Lu replacing Ga at the 180° (10-10) DW in wurtzite-phase GaN, the zigzag inversion boundary IDB*, charge 0, one defect per 99 Å² of wall | r2SCAN+rVV10 | distance from Lu to its nearest bonded neighbour at the lowest-energy domain-wall site 2.12 Å | AIM charge of Lu (Bader partitioning) at its optimal site at the domain wall 1.96 e | distance from Lu to its nearest bonded neighbour in the preferred domain 2.12 Å | Bader partial charge of the lutetium atom in its preferred domain 1.95 e